DFT results

r2SCAN run on O vacancy with added 2 H near the interface of nitrided SiO2 on the polar faces of 4H-SiC, 0.9 Å into the amorphous SiO2 from interface 1, the Si face, (0001), of 4H-SiC against nitrided SiO2 (remark: one site in one model; shallow levels aren't counted) finished: most stable defect charge state at the valence-band edge of 4H-SiC = 2 e, stable charge state at the CBM of 4H-SiC = 0.00 e